DFT results

When Sn substituting for Se in zinc-blende BeSe (space group F-43m) (1 in 27) is calculated with r2SCAN, the computed widest gap near the Fermi level is 1.051 eV and the computed gap between filled and empty levels is 0.000 eV. Experiment gives undoped BeSe (F-43m) a band gap of 4.2 eV. When monoclinic NaLa2TlSe2S2 (space group P2/m, monoclinic) is calculated with WC, the bulk modulus is 42 GPa. When orthorhombic Pd-Ag-Au compound Pd5AgAu2 (space group Cmmm, orthorhombic) is calculated with PET-MAD-S 1.6 (machine-learned potential), the transverse speed of sound in a polycrystal is 1.716 km/s and the elastic Debye temperature is 229.2 K. We ran LDA on monoclinic ordered Hf1.5Zr0.5CN (0 1 0) (space group C2/m, monoclinic) (8.1 Å slab) and found that its work function is 3.16 eV. We ran PBEsol on Zr_Ti in gamma-CuTi-type TiAg (sublattice concentration 1/16) and found that its substitution energy is 0.15 eV. We ran HSE06 on rhombohedral In4AlN2As3 (space group R3m, rhombohedral) (remark: doubtful: it includes the strain energy of another functional's geometry) and found that its energy of formation is -0.09 eV/atom. When Au6AgSn8 (space group R-3) is calculated with MS-PBEl, the density of states within about 0.4 eV of the Fermi level is 0.392 states/eV per atom. We ran r2SCAN on Cu_Mg (10-fold site) in orthorhombic Sr-Mg-Zn compound SrMg5Zn2 (space group Immm, orthorhombic) (sublattice concentration 1/15) and found that its lattice constant a is 4.256 Å, its lattice constant b is 8.226 Å, its lattice constant c is 10.55 Å, its mean distance from the doped site to its 10 nearest neighbours is 2.929 Å and its change in volume per atom is -2.909 %. When Pt_Ag in monoclinic La-Ag-Ga compound La6AgGa (space group C2/m, monoclinic) (sublattice concentration 1/4) is calculated with HSE06, the substitution energy is -1.75 eV. We ran PBEsol on trigonal GaBNP (11-20) (space group P3m1, trigonal) (9.5 Å slab) and found that its ionization energy is 5.08 eV. We ran evGW@r²SCAN on orthorhombic Cu2SiS3 (space group Cmc21, orthorhombic) and found that its computed widest gap near the Fermi level is 2.021 eV and its computed gap between filled and empty levels is 2.021 eV. In experiments on Cu2SiS3 (phase not stated), the band gap is 2.56 eV. We ran vdW-DF-C09 on N substituting for O (next to 1 Bi) in KBa2BiO5 (space group Immm) (1 in 20) and found that its net spin moment of the cell is 1 μB and its largest spin moment on one atom is 0.856 μB. We ran LDA on V_Y^{0} (next to 4 Bi and 2 S) in tetragonal yttrium bismuth sulfide (Y5Bi4S) (space group I4/m, tetragonal) (30-atom host supercell, chemical potentials taken from the elemental phases) (remark: doubtful: it includes the strain energy of another functional's geometry) and found that its defect formation energy is 2.80 eV. When Pd_Si in orthorhombic PtSi (sublattice concentration 1/16) is calculated with HSE12s, the density of states within about 0.4 eV of the Fermi level is 0.177 states/eV per atom. We ran r2SCAN on tetragonal Hf-Al-Pb compound Hf5AlPb2 (1 0 1) (space group I4/mcm, tetragonal) (12.3 Å slab) and found that its computed band gap is 0.00 eV. We ran PBEsol on hexagonal Hf-Pd-Ni-Al compound HfPdNiAl (10-10) (space group P63mc, hexagonal) (10.8 Å slab) and found that its computed band gap is 0.00 eV. When tetragonal Ru-Cu-Al compound Ru2CuAl3 (space group P4/nmm, tetragonal) is calculated with PBEsol, the volume is 13.1 Å³/atom. When orthorhombic Zr-Ag-Al compound ZrAgAl (0 1 0) (space group Cmcm, orthorhombic) (8.0 Å slab) is calculated with HSE06, the work function is 4.45 eV. When Si substituting for Te (3-fold site) in GeBi2Te4 (space group R-3m) (6.25% Si) is calculated with r²SCAN+rVV10, the net spin moment of the cell is 0.001 μB and the largest spin moment on one atom is 0.000 μB. When cubic Rh-Ni compound Rh3Ni (1 1 1) (space group Pm-3m, cubic) (8.6 Å slab) is calculated with HSE06 (remark: doubtful: it includes the strain energy of another functional's geometry), the surface energy is 1.78 J/m2. When tetragonal Mg-Zn-Al compound Mg5Zn4Al4 (1 0 1) (space group I4/m, tetragonal) (11.3 Å slab) is calculated with PBEsol, the work function is 3.89 eV. We ran r²SCAN+rVV10 on tetragonal Ti-Pd-Zn compound TiPd2Zn (space group I4/mmm, tetragonal) (remark: doubtful: the average over energy may be far from the value at the Fermi level itself, and can even change the other way) and found that its density of states within about 0.4 eV of the Fermi level is 0.703 states/eV per atom. When trigonal TaMo3S7Te (space group P3m1, trigonal) is calculated with r²SCAN+SOC, the density of states within about 0.4 eV of the Fermi level is 0.214 states/eV per atom. We ran HSE06 on trigonal ordered Hg0.25Zn0.75S0.25Te0.75 (space group P3m1, trigonal) and found that its computed widest gap near the Fermi level is 0.501 eV and its computed gap between filled and empty levels is 0.501 eV.